DFT results

* NiBa2Si3 (P-62m, no. 189): r²SCAN theoretical density 4.73 g/cm3, E_compound − E_competing phases 3 meV atom⁻¹, cohesive energy (E_coh) 4.34 eV per atom, DOS at EF 0.43 per eV per atom
* Ga2MgBaC6 (P6mm, no. 183): r²SCAN magnetization M 0.00 μB per atom
* TiGeSe (P4/nmm, no. 129): r²SCAN magnetization M 0.00 μB per atom
* ScLaS3 (Pnma, no. 62): r²SCAN magnetization M 0.00 μB per atom
* CaSiSe3 (P2_1/c, no. 14): HSE06 theoretical minimum vertical gap between the valence and conduction bands 3.39 eV
* Rh2CaO4 (P2_1/m, no. 11): r²SCAN theoretical density 5.89 g/cm3, E_compound − E_competing phases 49 meV atom⁻¹, cohesive energy (E_coh) 5.09 eV per atom
* Ba2CuO2Br (R-3m), (0001) surface: r2SCAN+rVV10 E_surf 0.58 J/m²
* BeAg2Cl4 (Fd-3m, no. 227): r²SCAN formation enthalpy -1.03 eV per atom